DFT results

* InAlB2P4 (Pmm2): PBEsol+D3 (remark: doubtful) mean electron effective mass 0.51 m_e
* In2O11Si4 (P-1): HSE06+D3(BJ) mean electron effective mass 0.60 m_e
* BeHgS2 (Cm), -0.75% biaxial strain in the (001) plane: r2SCAN+D3(BJ)-ATM mean electronic relative permittivity 6.747, long-wavelength refractive index (mean over directions) 2.598
* Nb4V2C3 (P31m): optB88-vdW formation energy -0.50 eV/atom
* MgZr2C (R-3m): PBEsol volume 18.4 Å³/atom
* AgCsMgTe2 (Cmme): r2SCAN (remark: doubtful) hole mass (harmonic mean over directions) 0.817 m_e
* GaNY3 (Pm-3m), +0.8% uniaxial strain along [001]: r2SCAN density 5.448 g/cm³, mean distance to the nearest neighbour 2.565 Å, shortest distance from Ga to its first shell of neighbours 3.345 Å, longest distance from Ga to its first shell of neighbours 3.360 Å, mean transverse strain -0.133 %
* In2Ni (Fm-3m): HSE06 calculated band gap 0.00 eV
* K4Sb2Zn (R-3m), +2% biaxial strain in the (10-10) plane: vdW-DF2 calculated smallest direct gap 0.556 eV
* tetragonal scheelite BiO4V, +1% uniaxial strain along [001]: RS-DDH calculated band gap 3.40 eV
* BeP2Sr2 (Cmc2_1): PBEsol volume 23.8 Å³/atom
* CdSc2 (Cmcm): r2SCAN lowest optical phonon at the zone centre (negative if imaginary) 35.19 cm⁻¹
* AlAsIn2P2 (P3m1), -4.5% biaxial strain in the (0001) plane: r2SCAN lowest optical phonon at the zone centre (negative if imaginary) 48.40 cm⁻¹, mean lattice thermal conductivity at 300 K 32.52 W/(m K), lattice thermal conductivity across the c axis at 300 K 33.72 W/(m K), lattice thermal conductivity along the c axis at 300 K 30.12 W/(m K), mean lattice thermal conductivity at 300 K with a single isotope of each element 32.62 W/(m K)
* ordered Sn0.5Ge1.5C (P3m1), at 5 GPa: r2SCAN-L volume 16.4 Å³/atom
* CdZn6Zr2 (P6/mmm): PBEsol bulk modulus 93 GPa
* BaCuPt (P-6m2): PET-MAD-S 1.6 (machine-learned potential) formation energy -0.55 eV/atom
* ordered Cr3Al0.5Ga0.5N (Fm-3m): rVV10+SOC calculated band gap 0.00 eV
* B2PSb (R3m), at 8 GPa: OFR2 volume 14.0 Å³/atom
* SnBrI3 (P21): LDA formation energy -0.75 eV/atom
* ordered Cd0.5Hg0.25Zn0.25Te (R3m): PBEsol (remark: doubtful) mean lattice thermal conductivity at 300 K 2.172 W/(m K), lattice thermal conductivity along the c axis at 300 K 1.545 W/(m K), mean lattice thermal conductivity at 300 K with a single isotope of each element 2.198 W/(m K)
* LaNiO4 (P-1), +1% uniaxial strain along [001]: PBEsol (remark: without LO-TO splitting) highest zone-center phonon frequency 894 cm-1
* ordered In0.75Al0.25As0.5Sb0.5 (Cmm2), -0.5% uniaxial strain along [010]: r2SCAN energy relative to the unstrained cell 0.179 meV/atom, uniaxial stress, positive in tension -0.380 GPa
* CuHfPd3Zn (R3m): PET-OMat-S (machine-learned potential) volume 15.9 Å³/atom
* Co2Cu2NiPt (P4/mmm): PBEsol (remark: without LO-TO splitting) highest zone-center phonon frequency 280 cm-1